{"compound": "3C-SiC", "space_group": "F-43m", "system": "I on C's site, in the growth that favours it most, with chemical potentials relative to the elements of -1.06 eV for I and -0.59 eV for C", "method": "r2SCAN with HSE06 band edges", "remark": "not converged with the cell's size; not checked against measurements", "defect formation energy ΔH_D,q (q = +1, E_F = E_V) [eV]": 8.08}
{"compound": "rhombohedral ZnInGaO4", "space_group": "#160", "system": "Ba replacing In (Ba_In), dopant-favourable growth limit, (Δμ_Ba, Δμ_In) = (-5.24, -2.98) eV with respect to the elements", "method": "r2SCAN with HSE06 band edges", "remark": "not checked against measurements", "defect formation energy ΔH_D,q (q = +1, E_F = E_V) [eV]": 4.62, "defect formation energy ΔH_D,q (q = 0, E_F = E_V) [eV]": 3.86, "defect formation energy ΔH_D,q (q = -1, E_F = E_V) [eV]": 4.60, "energy of defect formation with the Fermi level at the gap centre [eV]": 3.09}
{"compound": "1T-HfS2", "system": "La replacing Hf (La_Hf), growth conditions Δμ_La = 0 eV and Δμ_Hf = 0 eV, measured from the elemental solids or gases", "method": "r2SCAN+rVV10 with HSE06 band edges", "remark": "not checked against measurements", "defect formation energy ΔH_D,q (q = +2, E_F = E_V) [eV]": 1.36, "defect formation energy ΔH_D,q (q = +1, E_F = E_V) [eV]": 1.51, "defect formation energy ΔH_D,q (q = -1, E_F = E_V) [eV]": 1.48, "energy of defect formation with the Fermi level at the gap centre [eV]": 0.55}
{"compound": "Ge", "system": "K at an interstitial site (K_i), dopant-favourable growth limit, μ_K − μ_K(elemental) = -0.58 eV", "method": "r2SCAN with HSE06 band edges + a hydrogenic model with r2SCAN's band mass", "remark": "an unsure finite-size correction; a lower state may be missing; not checked against measurements", "defect formation energy ΔH_D,q (q = 0, E_F = E_V) [eV]": 4.01}